Simulation summary

Formula & Space group & Case & Functional & Result \\
\hline
PtNiAl$_2$ & P4/mmm & [010]–[001] shear strain: +3.38% & GGA-PBEsol & density of states within about 0.2 eV of the Fermi energy 0.380 states/eV per atom; Fermi velocity averaged over the Fermi surface 7.563 10⁵ m/s; E(ε) − E(0) 4.920 meV atom⁻¹; σ$_{shear}$ 3.600 GPa \\
Ga6NSb5 & Cm & - & PET-OMAD-S (machine-learned potential) & formation energy from the elements 0.0 eV atom⁻¹ \\